Computed values

orthorhombic potassium rhodanide | DFT (r2SCAN) | hole effective mass along the b axis: 1.0 m0 | hole effective mass along the a axis: 1.3 m0 | hole effective mass along [001]: 28 m0